DFT results

Formula  Symmetry  Functional  Remark  Result
ordered Sr0.5Ca0.5Mg2Pt  Pm, monoclinic  LDA (VWN)  -  DOS within ~0.4 eV of EF 0.524 states/eV per atom
Ca5In4Zn  P4/mmm, tetragonal  PET-OMat-S (machine-learned potential)  doubtful: it relaxed to a cell whose proportions differ from the given one's by over 8%; without LO-TO splitting  highest Γ-point phonon frequency 169 cm⁻¹